First-principles data

With r²SCAN, we obtain for Al2Cr2C3 (space group C2/m) a density of states within about 0.2 eV of the Fermi energy of 0.486 states/eV per atom. With GGA-PBEsol, we obtain for molybdenum diselenide (space group P42/mnm) a density of states within about 0.2 eV of the Fermi energy of 0.645 states/eV per atom.